Relaxed structures from a DFT study of these cases:
- an O vacancy with added 2 H near the interface of Al2O3 on GaN(0001)
- an O vacancy near the interface of Al2O3 on GaN(0001)

They can include metastable forms and reference structures, such as a clean host or a free molecule. Learned potentials proposed many of the starting structures, and made any amorphous part.

A periodic cell (Al52Ga75H6N75O78, charge +2), relaxed in r2SCAN:
286
Lattice="11.4785 0 0 -0.4415 11.47 0 -0.3313 -0.3754 23.6772" pbc="T T T"
N 7.872 5.474 0.043
N 0.781 10.038 0.032
N 8.749 2.432 0.148
N 2.543 3.964 0.059
N 4.745 6.237 0.131
N 6.955 8.536 0.142
N 6.54 0.155 0.24
N 0.339 1.654 0.202
N 10.962 4.75 0.175
N 3.905 9.347 0.178
N 1.689 7.027 0.252
N 10.041 7.802 0.302
N 9.15 10.85 0.283
Ga 5.169 1.462 0.686
Ga 2.155 2.167 0.714
Ga 7.37 3.718 0.695
Ga 4.317 4.453 0.749
Ga 2.538 10.594 0.744
Ga 10.484 2.971 0.804
Ga 1.245 5.209 0.81
Ga 9.58 5.978 0.831
Ga 6.552 6.731 0.757
Ga 3.488 7.548 0.808
Ga 0.341 8.315 0.843
Ga 5.668 9.81 0.827
Ga 10.961 11.301 0.794
Ga 8.304 0.701 0.867
Ga 8.676 9.052 0.893
N 5.192 1.429 2.669
N 2.12 2.183 2.679
N 10.511 2.949 2.746
N 7.401 3.713 2.685
N 4.315 4.474 2.71
N 1.243 5.241 2.749
N 6.533 6.769 2.723
N 3.446 7.545 2.747
N 2.545 10.604 2.705
N 10.959 11.351 2.739
N 8.294 0.672 2.79
N 9.618 5.995 2.771
N 0.362 8.306 2.774
N 8.726 9.069 2.814
N 5.651 9.839 2.763
Ga 3.44 0.917 3.344
Ga 5.645 3.202 3.339
Ga 6.512 0.167 3.37
Ga 0.363 1.672 3.364
Ga 8.732 2.466 3.378
Ga 2.561 3.957 3.367
Ga 10.955 4.731 3.392
Ga 7.842 5.486 3.366
Ga 4.769 6.258 3.357
Ga 1.686 7.024 3.394
Ga 10.065 7.786 3.395
Ga 6.957 8.55 3.404
Ga 3.875 9.337 3.369
Ga 0.802 10.09 3.401
Ga 9.186 10.862 3.4
N 6.524 0.169 5.322
N 3.437 0.922 5.309
N 0.361 1.678 5.324
N 8.746 2.459 5.336
N 5.651 3.214 5.304
N 2.553 3.97 5.329
N 10.956 4.737 5.347
N 7.855 5.507 5.32
N 4.766 6.278 5.316
N 1.678 7.028 5.345
N 10.076 7.797 5.343
N 3.876 9.341 5.326
N 0.798 10.09 5.347
N 9.195 10.867 5.35
N 6.973 8.576 5.35
Ga 5.199 1.437 5.949
Ga 4.326 4.491 5.93
Ga 6.536 6.786 5.949
Ga 8.296 0.667 5.952
Ga 2.117 2.188 5.97
Ga 10.52 2.951 5.968
Ga 7.414 3.729 5.952
Ga 1.237 5.25 5.985
Ga 9.622 6.015 5.957
Ga 3.441 7.555 5.956
Ga 0.358 8.306 5.985
Ga 8.756 9.076 5.967
Ga 5.641 9.857 5.956
Ga 2.557 10.614 5.971
Ga -0.516 11.369 5.983
N -0.056 -0.106 7.944
N 8.301 0.66 7.911
N 5.195 1.45 7.911
N 2.115 2.195 7.944
N 10.53 2.948 7.937
N 7.424 3.74 7.914
N 4.326 4.51 7.886
N 9.623 6.023 7.91
N 6.548 6.813 7.9
N 3.436 7.568 7.917
N 0.367 8.303 7.945
N 8.78 9.079 7.921
N 5.642 9.878 7.913
N 2.553 10.622 7.929
N 1.229 5.255 7.965
Ga 8.749 2.441 8.514
Ga 5.646 3.237 8.502
Ga 2.579 3.981 8.533
Ga 7.862 5.539 8.537
Ga 4.78 6.301 8.493
Ga 6.993 8.616 8.503
Ga 3.88 9.356 8.545
Ga 9.207 10.871 8.547
Ga 6.528 0.193 8.552
Ga 3.442 0.923 8.562
Ga 0.359 1.663 8.596
Ga 10.913 4.75 8.561
Ga 1.687 7.047 8.587
Ga 10.087 7.785 8.582
Ga 0.809 10.072 8.6
N 4.797 6.327 10.431
N 7.008 8.678 10.441
N 6.505 0.249 10.529
N 3.432 0.933 10.545
N 8.749 2.446 10.463
N 5.647 3.268 10.464
N 2.609 3.981 10.515
N 10.871 4.754 10.539
N 7.84 5.555 10.508
N 10.101 7.765 10.546
N 3.875 9.375 10.502
N 9.23 10.889 10.491
N 0.356 1.642 10.613
N 1.708 7.014 10.59
N 0.831 10.021 10.572
Ga 7.438 3.744 10.978
Ga 1.21 5.204 11.021
Ga 5.172 1.524 11.117
Ga 2.127 2.212 11.124
Ga 10.482 2.943 11.087
Ga 4.374 4.577 11.062
Ga 6.537 6.885 11.05
Ga 3.494 7.586 11.1
Ga 8.799 9.117 11.066
Ga 5.654 9.914 11.072
Ga 8.316 0.662 11.164
Ga 2.557 10.615 11.194
Ga -0.506 11.265 11.239
Ga 9.552 6.047 11.278
Ga 0.366 8.245 11.284
H 8.393 0.594 12.698
O 7.407 3.469 12.85
O 1.015 4.899 12.849
O 6.606 7.406 12.815
O 3.864 7.525 12.916
O 9.092 9.011 12.9
O 5.371 9.981 12.914
O 4.826 2.082 12.99
O 1.973 2.345 13.048
O 10.426 2.981 13.044
O 4.757 4.786 12.967
O -0.261 10.705 13.033
O 9.033 6.201 13.143
O 2.585 10.932 13.097
O 0.317 7.871 13.202
Al 5.789 3.487 13.621
Al 0.609 3.341 13.711
Al 8.142 7.753 13.654
Al 8.809 3.009 13.846
Al 5.344 8.339 13.821
Al 4.056 6.108 13.943
Al 0.911 6.329 13.911
Al 4.156 10.721 13.959
Al 3.391 2.099 14.106
Al 10.538 9.249 14.089
Al 1.442 -0.171 14.213
O 8.427 1.474 14.694
O 2.494 5.876 14.727
O 0.16 1.095 14.828
O -0.312 5.566 14.905
Al 9.393 5.876 14.909
O 6.956 8.663 14.853
O 5.19 6.843 15.013
O 4.204 9.32 15.002
O 5.229 0.547 15.072
O 9.611 7.767 15.119
Al 9.928 0.609 15.199
O 2.753 0.793 15.192
O 3.858 3.444 15.221
O 9.061 4.09 15.186
O 9.313 10.355 15.17
O 6.459 3.195 15.251
O 0.552 9.916 15.31
O 1.105 3.434 15.473
Al 6.824 1.259 15.578
O 7.642 6.012 15.743
Al 2.533 4.571 16.008
Al 7.861 9.74 15.971
Al 6.517 7.347 16.152
Al 7.569 4.295 16.348
Al 4.003 0.596 16.491
Al 0.451 1.822 16.507
Al -0.22 4.789 16.518
O 7.043 11.197 16.515
Al 3.886 8.923 16.667
O 10.159 1.353 16.754
H 2.526 8.067 16.836
Al 4.869 3.362 16.875
O 1.285 5.551 17.02
O 9.925 5.929 17.036
H 1.487 6.495 17.019
Al 9.572 7.705 17.027
O 7.915 8.356 17.104
Al 0.487 10.106 17.063
O 6.202 1.765 17.195
O 5.279 7.988 17.334
O 3.815 10.591 17.415
O 1.165 0.447 17.498
O 3.766 2.02 17.491
O 6.14 4.488 17.481
O 3.529 4.59 17.48
O 10.609 9.056 17.529
O -0.098 3.314 17.575
O 8.67 3.854 17.762
Al 9.631 2.415 18.048
Al 7.061 0.541 18.078
O 1.518 9.762 18.543
Al 9.123 5.38 18.722
O 8.48 1.214 18.796
O 9.682 7.245 19.087
Al 5.053 7.636 19.052
Al 2.95 5.18 19.195
O 5.778 10.9 19.184
Al 1.463 -0.148 19.319
Al 3.508 2.304 19.25
Al 5.97 4.676 19.271
Al 10.129 9.177 19.31
Al 3.966 10.58 19.309
O 2.103 3.459 19.364
O 4.648 5.969 19.391
O 1.664 6.546 19.396
O 3.701 8.742 19.367
O 8.575 10.143 19.392
O 3.197 0.541 19.549
O 10.667 2.033 19.519
Al 0.28 3.426 19.476
O 10.737 4.925 19.455
O -0.685 10.891 19.496
Al 1.914 8.342 19.633
Al 9.803 0.422 19.724
O 4.969 3.221 19.697
O 7.62 5.209 19.746
Al -0.18 6.604 19.881
O 6.454 8.153 19.916
Al 6.972 9.788 19.873
O 0.113 8.411 20.14
O 3.073 5.037 21.216
O 1.116 11.13 21.215
O 0.523 3.598 21.347
O 3.921 10.583 21.263
O 6.759 2.016 21.385
O 3.436 2.224 21.437
O 9.305 0.599 21.452
O 5.837 4.761 21.507
O 2.044 8.575 21.462
Al 5.317 2.92 21.627
O 8.979 3.813 21.608
O 10.753 6.256 21.595
O 7.14 9.798 21.647
Al 3.135 0.395 21.729
Al 7.635 5.122 21.679
O 7.988 6.922 21.73
O 4.815 7.611 21.716
O 9.948 9.205 21.677
Al 0.472 9.51 21.777
Al 8.366 2.097 21.946
Al 2.243 3.601 21.851
Al 4.461 5.861 21.935
Al 6.606 8.073 21.874
Al 10.603 4.475 21.995
Al 3.653 8.964 22.003
Al 8.708 10.44 22.146
Al 9.599 7.482 22.16
H 6.263 -0.245 22.897
H -0.023 1.262 22.858
H 1.351 6.683 22.909
N 5.267 2.847 23.647
N 3.098 0.491 23.659

A periodic cell (Al52Ga75H6N75O78, charge +2), relaxed in r2SCAN:
286
Lattice="11.4785 0 0 -0.4415 11.47 0 -0.3313 -0.3754 23.6772" pbc="T T T"
N 7.886 5.505 0.049
N 0.782 10.083 0.039
N 8.754 2.466 0.147
N 2.531 3.998 0.07
N 4.75 6.273 0.133
N 6.962 8.56 0.147
N 6.543 0.182 0.239
N 0.34 1.687 0.202
N 10.966 4.783 0.157
N 1.687 7.062 0.248
N 3.906 9.382 0.175
N 10.049 7.832 0.297
N 9.152 10.885 0.277
Ga 5.175 1.491 0.701
Ga 2.156 2.196 0.723
Ga 7.373 3.751 0.705
Ga 2.542 10.63 0.749
Ga 10.487 3.004 0.806
Ga 4.317 4.487 0.751
Ga 1.24 5.246 0.819
Ga 9.586 6.008 0.836
Ga 6.555 6.753 0.766
Ga 3.489 7.579 0.805
Ga 0.345 8.352 0.847
Ga 5.671 9.835 0.83
Ga 10.958 11.337 0.807
Ga 8.305 0.733 0.869
Ga 8.681 9.083 0.895
N 5.187 1.447 2.673
N 2.111 2.203 2.68
N 10.506 2.973 2.744
N 7.398 3.732 2.687
N 4.306 4.493 2.707
N 6.53 6.785 2.726
N 3.438 7.564 2.743
N 2.537 10.625 2.704
N 10.951 11.373 2.744
N 8.291 0.692 2.788
N 1.232 5.263 2.751
N 9.616 6.015 2.772
N 0.353 8.328 2.774
N 8.723 9.088 2.812
N 5.648 9.856 2.762
Ga 3.431 0.936 3.346
Ga 5.64 3.222 3.34
Ga 6.51 0.184 3.372
Ga 0.353 1.693 3.373
Ga 8.728 2.485 3.385
Ga 2.551 3.977 3.369
Ga 10.946 4.75 3.405
Ga 7.84 5.503 3.374
Ga 4.761 6.276 3.356
Ga 1.677 7.045 3.397
Ga 10.059 7.803 3.405
Ga 6.954 8.565 3.405
Ga 3.867 9.356 3.367
Ga 0.793 10.111 3.405
Ga 9.179 10.879 3.408
N 6.516 0.177 5.317
N 3.417 0.932 5.302
N 0.34 1.686 5.327
N 8.738 2.467 5.338
N 5.64 3.223 5.297
N 2.534 3.979 5.324
N 7.846 5.511 5.324
N 4.752 6.284 5.31
N 1.659 7.037 5.343
N 6.963 8.577 5.348
N 3.859 9.35 5.317
N 0.778 10.099 5.347
N 10.938 4.744 5.356
N 10.058 7.8 5.352
N 9.182 10.87 5.353
Ga 5.181 1.443 5.936
Ga 4.308 4.493 5.926
Ga 6.523 6.785 5.948
Ga 3.425 7.561 5.947
Ga 5.628 9.861 5.942
Ga 11.386 -0.092 5.994
Ga 8.289 0.675 5.958
Ga 2.096 2.196 5.973
Ga 10.506 2.959 5.992
Ga 7.402 3.732 5.959
Ga 1.219 5.257 5.991
Ga 9.607 6.017 5.98
Ga 0.34 8.315 5.988
Ga 8.74 9.081 5.979
Ga 2.538 10.623 5.966
N 8.297 0.66 7.91
N 5.168 1.441 7.882
N 2.08 2.193 7.936
N 7.406 3.729 7.914
N 4.298 4.495 7.873
N 9.601 6.011 7.939
N 6.525 6.794 7.896
N 3.412 7.564 7.901
N 0.336 8.305 7.945
N 8.754 9.073 7.937
N 5.623 9.867 7.888
N 2.521 10.622 7.917
N -0.083 -0.107 7.953
N 10.513 2.947 7.962
N 1.203 5.257 7.963
Ga 6.512 0.189 8.51
Ga 8.73 2.441 8.544
Ga 5.623 3.219 8.491
Ga 2.547 3.973 8.534
Ga 4.749 6.284 8.473
Ga 6.958 8.597 8.492
Ga 3.855 9.357 8.514
Ga 3.414 0.928 8.555
Ga 0.337 1.653 8.63
Ga 10.903 4.742 8.599
Ga 7.833 5.519 8.559
Ga 1.661 7.049 8.572
Ga 10.064 7.777 8.595
Ga 0.78 10.073 8.602
Ga 9.188 10.866 8.57
N 6.497 0.231 10.447
N 5.614 3.23 10.432
N 4.743 6.293 10.406
N 6.948 8.635 10.432
N 3.393 0.932 10.514
N 8.73 2.44 10.49
N 2.561 3.972 10.497
N 7.796 5.529 10.534
N 3.842 9.375 10.46
N 9.209 10.854 10.529
N 0.327 1.603 10.649
N 10.876 4.741 10.595
N 1.675 7.032 10.566
N 10.068 7.746 10.571
N 0.792 10.007 10.578
Ga 7.376 3.708 11.037
Ga 4.341 4.523 11.027
Ga 1.219 5.23 11.049
Ga 6.465 6.85 11.043
Ga 3.466 7.59 11.041
Ga 8.723 9.077 11.037
Ga 5.621 9.927 11.014
Ga 5.162 1.477 11.099
Ga 10.466 2.917 11.142
Ga 8.27 0.647 11.161
Ga 2.104 2.206 11.177
Ga 2.526 10.618 11.158
Ga 9.52 6.011 11.287
Ga 0.341 8.235 11.281
Ga -0.523 11.228 11.292
H 8.273 0.535 12.687
O 6.401 7.342 12.837
O 5.318 10.098 12.834
O 7.277 3.371 12.865
O 4.676 4.644 12.909
O 1.193 5.13 12.912
O 3.822 7.527 12.862
O 8.863 8.875 12.886
O 4.925 1.665 12.963
O 1.846 2.523 13.016
O 2.521 10.928 13.03
O 10.392 3.059 13.084
O -0.247 10.522 13.142
O 8.987 6.13 13.163
O 0.221 7.882 13.268
Al 7.946 7.565 13.644
Al 5.595 3.2 13.736
Al 5.174 8.522 13.746
Al 0.497 3.674 13.769
Al 3.994 6.035 13.785
Al 4.19 11.206 13.776
Al 8.705 2.955 13.868
Al 10.314 9.078 13.915
Al 0.961 6.456 14.089
Al 1.167 11.149 14.257
Al 2.77 2.446 14.532
O 8.589 1.341 14.646
O 4.074 9.492 14.839
O -0.228 5.298 14.895
Al 9.386 5.781 14.94
O 2.559 6.294 14.883
O 6.83 8.609 14.859
O 4.145 3.461 15.049
O 5.543 0.447 15.097
O 0.336 0.695 15.077
O 4.991 6.711 15.095
O 9.682 7.681 15.114
O 9.38 10.228 15.131
Al 10.041 0.503 15.245
O 3.063 0.824 15.16
O 6.673 2.98 15.219
O 8.996 4.053 15.174
O 1.281 3.104 15.325
Al 7.022 1.194 15.6
O 7.523 5.97 15.583
O 1.384 9.958 15.693
Al 7.884 9.655 15.911
Al 6.508 7.302 16.163
Al 3.084 9.623 16.22
Al 7.476 4.239 16.257
Al 3.676 6.727 16.361
Al 4.471 0.916 16.517
Al 0.525 1.905 16.511
O 7.302 11.158 16.561
O 10.219 1.517 16.688
Al -0.104 5.094 16.692
Al 4.348 3.886 16.778
H 2.821 8.097 16.85
O 9.734 5.894 16.937
O 0.681 6.626 16.975
Al 9.671 7.73 17.016
O 7.929 8.281 17.045
O 6.118 1.477 17.232
Al 0.484 10.322 17.174
O 5.184 7.492 17.347
O 3.727 2.355 17.44
O 5.949 4.478 17.37
O 3.342 5.27 17.404
O 3.752 10.808 17.372
O 0.094 3.517 17.502
O 10.582 9.244 17.468
O 1.163 0.614 17.647
O 8.541 3.846 17.747
H 1.315 6.71 17.694
Al 9.565 2.457 18.001
Al 7.139 0.408 18.086
Al 9.056 5.394 18.638
O 1.566 9.863 18.583
O 8.495 1.232 18.776
O 9.712 7.332 18.962
Al 5.046 7.631 19.083
Al 3.542 2.395 19.233
Al 5.963 4.671 19.193
Al 3.957 10.612 19.237
O 5.791 10.814 19.163
O 2.172 3.615 19.326
O 10.726 5.018 19.331
Al 10.14 9.268 19.262
Al 1.501 -0.027 19.38
O 10.668 2.148 19.422
Al 0.312 3.529 19.391
Al 2.946 5.312 19.351
O 1.669 6.627 19.407
O 3.706 8.765 19.364
O 8.584 10.195 19.392
O 3.245 0.646 19.539
O 4.662 5.966 19.544
O -0.661 10.966 19.518
Al 9.833 0.507 19.72
O 4.992 3.271 19.739
O 7.581 5.251 19.695
Al 1.917 8.433 19.672
Al -0.224 6.687 19.824
O 6.474 8.142 19.902
Al 6.999 9.764 19.884
O 0.106 8.479 20.099
O 1.577 -0.257 21.233
O 3.913 10.631 21.241
O 0.528 3.677 21.278
O 3.029 5.127 21.282
O 9.332 0.655 21.443
O 6.761 2.035 21.395
O 3.424 2.297 21.456
O 10.73 6.295 21.533
O 2.028 8.643 21.476
O 8.979 3.856 21.578
O 5.853 4.782 21.58
O 7.167 9.809 21.647
Al 3.169 0.462 21.741
Al 5.335 2.964 21.653
Al 7.63 5.154 21.685
O 8 6.949 21.715
O 4.82 7.666 21.721
O 9.969 9.248 21.686
Al 0.463 9.585 21.795
Al 2.23 3.654 21.877
Al 4.486 5.904 21.933
Al 6.613 8.095 21.894
Al 8.366 2.139 21.953
Al 10.604 4.516 21.983
Al 3.656 9.022 22.002
Al 8.724 10.486 22.142
Al 9.605 7.521 22.162
H 6.262 -0.21 22.896
H -0.021 1.287 22.859
H 1.352 6.711 22.906
N 3.107 0.529 23.665
N 5.27 2.874 23.662

A periodic cell (Al52Ga75H6N75O78), relaxed in r2SCAN:
286
Lattice="11.4785 0 0 -0.4415 11.47 0 -0.3313 -0.3754 23.6772" pbc="T T T"
N 7.886 5.506 0.048
N 0.815 10.088 0.039
N 8.763 2.468 0.118
N 2.552 4.009 0.053
N 10.98 4.793 0.108
N 6.562 0.177 0.24
N 0.358 1.692 0.188
N 4.783 6.276 0.201
N 6.985 8.557 0.163
N 3.927 9.368 0.209
N 1.71 7.066 0.251
N 10.067 7.839 0.284
N 9.18 10.898 0.268
Ga 5.187 1.49 0.683
Ga 2.179 2.205 0.692
Ga 7.376 3.746 0.683
Ga 10.501 3.019 0.768
Ga 4.328 4.472 0.75
Ga 1.25 5.241 0.79
Ga 9.605 6.007 0.801
Ga 6.587 6.755 0.796
Ga 3.501 7.574 0.834
Ga 0.364 8.355 0.833
Ga 5.694 9.832 0.841
Ga 2.564 10.632 0.753
Ga 10.986 11.342 0.796
Ga 8.325 0.737 0.85
Ga 8.71 9.093 0.882
N 5.199 1.442 2.667
N 2.124 2.201 2.664
N 10.514 2.972 2.719
N 7.406 3.728 2.678
N 4.318 4.486 2.713
N 1.24 5.258 2.734
N 6.546 6.785 2.748
N 2.552 10.62 2.713
N 10.965 11.372 2.737
N 8.301 0.69 2.776
N 9.625 6.012 2.751
N 3.448 7.558 2.764
N 0.366 8.325 2.766
N 8.736 9.09 2.805
N 5.662 9.852 2.771
Ga 3.442 0.936 3.342
Ga 5.65 3.215 3.339
Ga 6.52 0.183 3.37
Ga 0.364 1.696 3.355
Ga 8.738 2.483 3.373
Ga 2.558 3.973 3.361
Ga 10.954 4.747 3.387
Ga 7.855 5.495 3.371
Ga 4.774 6.267 3.366
Ga 1.682 7.035 3.394
Ga 10.069 7.799 3.391
Ga 6.97 8.566 3.415
Ga 3.881 9.351 3.378
Ga 0.804 10.106 3.401
Ga 9.189 10.881 3.4
N 6.517 0.169 5.316
N 3.426 0.926 5.299
N 0.345 1.682 5.313
N 8.737 2.459 5.33
N 5.644 3.214 5.297
N 2.539 3.971 5.319
N 10.941 4.737 5.339
N 7.849 5.504 5.322
N 4.758 6.275 5.319
N 1.664 7.023 5.336
N 10.06 7.793 5.338
N 3.87 9.337 5.325
N 0.783 10.088 5.343
N 9.18 10.867 5.346
N 6.966 8.575 5.354
Ga 5.189 1.436 5.948
Ga 4.312 4.485 5.933
Ga 8.283 0.669 5.965
Ga 2.102 2.188 5.972
Ga 10.505 2.953 5.981
Ga 7.403 3.727 5.964
Ga 1.221 5.246 5.992
Ga 9.611 6.01 5.976
Ga 6.528 6.782 5.962
Ga 3.426 7.548 5.96
Ga 0.344 8.296 5.985
Ga 8.744 9.074 5.979
Ga 5.635 9.858 5.966
Ga 2.548 10.613 5.961
Ga 10.946 11.372 5.982
N -0.091 -0.122 7.934
N 8.271 0.65 7.916
N 5.174 1.434 7.892
N 2.085 2.177 7.934
N 10.501 2.936 7.942
N 7.396 3.725 7.916
N 4.299 4.488 7.877
N 9.596 6.002 7.925
N 6.524 6.796 7.907
N 3.404 7.543 7.908
N 0.337 8.27 7.932
N 8.749 9.062 7.926
N 5.622 9.865 7.911
N 2.534 10.603 7.901
N 1.2 5.234 7.957
Ga 8.719 2.43 8.543
Ga 5.615 3.213 8.519
Ga 2.551 3.964 8.546
Ga 4.75 6.277 8.498
Ga 6.96 8.6 8.531
Ga 3.855 9.331 8.536
Ga 6.493 0.182 8.578
Ga 3.424 0.904 8.554
Ga 0.327 1.645 8.609
Ga 10.894 4.732 8.598
Ga 7.832 5.516 8.569
Ga 1.656 7.015 8.61
Ga 10.057 7.768 8.599
Ga 0.787 10.046 8.564
Ga 9.17 10.853 8.56
N 4.749 6.292 10.421
N 6.45 0.231 10.537
N 3.405 0.885 10.501
N 8.702 2.424 10.478
N 5.597 3.228 10.455
N 2.575 3.945 10.501
N 7.792 5.523 10.534
N 6.95 8.65 10.465
N 3.839 9.328 10.472
N 0.802 9.97 10.497
N 9.17 10.853 10.499
N 0.309 1.6 10.609
N 10.843 4.723 10.568
N 1.664 6.962 10.6
N 10.051 7.739 10.552
Ga 7.367 3.705 11.037
Ga 2.112 2.161 11.104
Ga 10.435 2.912 11.138
Ga 4.34 4.537 11.086
Ga 1.186 5.136 11.12
Ga 6.472 6.851 11.074
Ga 3.449 7.551 11.102
Ga 8.74 9.08 11.097
Ga 5.59 9.903 11.108
Ga 2.52 10.569 11.14
Ga 8.256 0.642 11.187
Ga 5.106 1.506 11.202
Ga -0.541 11.196 11.193
Ga 9.516 6.01 11.302
Ga 0.324 8.211 11.294
H 8.295 0.554 12.72
O 6.492 7.362 12.843
O 1.967 2.219 12.949
O 7.271 3.376 12.864
O 1.054 4.745 12.921
O 4.734 4.786 12.936
O 3.818 7.496 12.911
O 8.987 8.906 12.926
O 5.216 9.997 12.918
O -0.268 10.383 12.883
O 4.683 2.004 13.006
O 2.484 10.796 13.012
O 10.312 2.943 13.055
O 8.987 6.128 13.166
O 0.194 7.684 13.166
Al 8.042 7.634 13.662
Al 0.505 2.802 13.817
Al 5.61 3.36 13.767
Al 5.218 8.389 13.823
Al 8.677 2.955 13.896
Al 3.996 6.068 13.944
Al 0.812 6.165 13.92
Al 10.514 9.072 14.04
Al 4.014 10.896 14.023
Al 0.976 11.093 14.025
O 0.162 0.974 14.328
Al 3.085 2.267 14.344
O 8.613 1.381 14.76
O 2.401 6.168 14.797
O 6.922 8.631 14.85
Al 9.364 5.783 14.946
O 5.543 0.447 14.995
O 4.169 3.555 15.036
O -0.33 5.398 15.004
O 4.125 9.385 15.016
O 3.146 0.626 15.132
O 5.048 6.87 15.092
O 9.609 7.692 15.144
Al 10.148 0.588 15.189
O 6.675 2.993 15.216
O 8.97 4.064 15.186
O 0.616 9.722 15.168
O 9.445 10.319 15.154
O 1.51 2.851 15.354
Al 7.003 1.176 15.566
O 7.521 5.971 15.673
Al 7.981 9.657 15.892
Al 6.498 7.346 16.138
Al 7.464 4.24 16.287
Al 4.503 0.831 16.507
Al 2.426 6.472 16.531
O 7.208 11.078 16.505
O 10.539 1.523 16.671
Al -0.147 5.209 16.745
Al 4.093 9.149 16.709
H 1.076 0.177 16.776
Al 0.82 2.071 16.842
Al 4.323 3.915 16.765
H 2.818 8.067 16.909
Al 0.525 10.005 16.899
O 9.707 5.904 17.065
O 0.818 6.583 17.099
Al 9.601 7.698 17.083
O 7.939 8.321 17.088
O 6.128 1.451 17.194
O 3.74 2.323 17.351
O 5.925 4.486 17.378
O 3.255 5.215 17.436
O 5.346 8.063 17.375
O 0.143 3.652 17.51
O 10.594 9.131 17.463
O 3.996 10.746 17.469
O 8.545 3.801 17.744
Al 9.604 2.425 17.898
Al 7.142 0.351 18.021
O 1.562 9.929 18.423
O 8.567 1.127 18.577
O 1.454 1.689 18.574
Al 9.087 5.304 18.718
Al 3.32 2.364 19.104
O 9.755 7.354 19.058
Al 5.101 7.696 19.089
Al 5.921 4.644 19.193
Al 10.229 9.305 19.223
Al 1.552 0.042 19.332
O 5.922 10.837 19.255
O -0.612 11.062 19.339
O 10.494 2.257 19.438
Al 0.395 3.4 19.379
Al 2.966 5.406 19.421
O 4.695 6.029 19.43
O 3.747 8.836 19.354
Al 4.12 10.669 19.369
O 2.217 3.8 19.472
O 10.749 4.985 19.451
O 1.732 6.709 19.52
O 8.68 10.183 19.457
O 3.43 0.586 19.616
Al 1.945 8.508 19.624
Al 9.859 0.542 19.666
O 4.871 3.274 19.698
O 7.563 5.212 19.702
Al -0.143 6.7 19.806
Al 7.104 9.738 19.909
O 6.518 8.136 19.957
O 0.167 8.569 20.092
O 1.61 -0.26 21.185
O 6.769 2.098 21.344
O 0.54 3.574 21.311
O 4.025 10.618 21.336
O 9.336 0.67 21.403
O 3.077 5.199 21.362
O 3.425 2.292 21.51
O 2.084 8.693 21.463
Al 5.284 2.959 21.569
O 8.983 3.882 21.583
O 5.836 4.794 21.554
O 10.828 6.339 21.554
Al 3.213 0.459 21.703
Al 7.626 5.148 21.669
O 8.041 6.935 21.727
O 4.853 7.66 21.746
O 10.037 9.272 21.719
O 7.231 9.791 21.676
Al 2.257 3.672 21.821
Al 0.511 9.593 21.778
Al 8.377 2.162 21.913
Al 10.64 4.529 21.891
Al 6.654 8.088 21.909
Al 4.517 5.917 22.028
Al 3.692 9.013 22.043
Al 9.656 7.531 22.135
Al 8.78 10.503 22.123
H 0.005 1.302 22.844
H 6.267 -0.235 22.897
H 1.384 6.716 22.908
N 5.282 2.87 23.646
N 3.123 0.517 23.657
